DFT results

Calculations on Cd3Cr (space group Pm-3m, No. 221) with LDA (remark: not the ground state) yield a net spin moment of 0.93 μ_B/atom.
Calculations on Mn2Ni9Sb (space group P4/mmm) with r2SCAN yield a net spin moment of 0.97 μ_B/atom.
Calculations on CoTi (space group Pm-3m, No. 221) (uniaxially strained by -3.6% along [111]) with PBEsol (remark: doubtful) yield a net spin moment of 0.32 μ_B/atom.
Calculations on Co5Si3 (space group Cmmm) with PBEsol yield a net spin moment of 0.08 μ_B/atom.
With r2SCAN-L, we obtain for AgTi (space group I41/amd, No. 141) a net spin moment of 0.76 μ_B/atom.
With HSE12s, we obtain for Fe3Co3Cu4 (space group P3m1) a net spin moment of 1.50 μ_B/atom.
With optB86b-vdW, we obtain for AgTi2 (space group Cmcm, No. 63) a net spin moment of 0.08 μ_B/atom.
Calculations on Cu3Au-type Ni3Pt (+1% isotropic strain within the (111) plane) with PBEsol+SOC yield a net spin moment of 0.56 μ_B/atom. In experiments on unstrained Ni3Pt (Cu3Au type, Pm-3m), the saturation moment per atom is 0.415 μB (0 K, ordered state).